Ni(111) with adsorbed CHCHC(CHC)CHCH by optB88-vdW//rev-vdW-DF2 (remark: the same calculation in rev-vdW-DF2 missed its lab check) → energy of formation from CH$_{4}$(g) and H$_{2}$(g) 7.76 eV
gas-phase dissociation Zn(vinyl)2 → Zn(vinyl) + C2H3 by ωB97M-V//ωB97X-D3(BJ) (remark: not checked against measurements) → bond dissociation energy D_0 3.53 eV